Simulation summary

Compound & Symmetry & Theory & μ$_{p}$ from AMSET at 600 K and 10¹⁹ holes/cm³ [cm²/Vs] \\
\hline
monoclinic Ge$_{2}$TeS$_{2}$ & Cc & AMSET without the carriers' screening of phonons (r2SCAN's bands fitted to HSE06's, with spin-orbit coupling) & 5 \\
rhombohedral SnP$_{2}$Se$_{3}$S$_{3}$ & R3 & AMSET without the carriers' screening of phonons (r2SCAN's bands fitted to HSE06's, with spin-orbit coupling) & 6 \\
Zn2Si2SbP3 & C2 & AMSET without the carriers' screening of phonons (r2SCAN's bands fitted to HSE06's, with spin-orbit coupling) & 71 \\
monoclinic Zn$_{2}$Si$_{2}$SbAs$_{3}$ & C2 & AMSET without the carriers' screening of phonons (r2SCAN's bands fitted to HSE06's, with spin-orbit coupling) & 98 \\
tetragonal MgZnSi$_{2}$Sb$_{4}$ & I$\bar{4}$ & AMSET without the carriers' screening of phonons (r2SCAN's bands fitted to HSE06's, with spin-orbit coupling) & 134 \\